Calculated properties

ordered K1.5Rb0.5Se0.5Te0.5 (No. 160) by MACE-MPA-0 (machine-learned potential) -> ΔE_f -1.1 eV/atom
Ca4Sc6O13 (No. 217) by MACE-MPA-0 (machine-learned potential) -> bulk modulus B_0 67 GPa